Formula & Space group & Functional & Hyperbolic bandwidth [eV] & Average imaginary part of the interband relative permittivity (800–2500 nm) \\
\hline
Al1 Cu2 Zn8 & C2/m & r2SCAN & 0.00 & 55 \\
Ta5 Zr1 & Cmmm & r2SCAN & 0.00 & 24 \\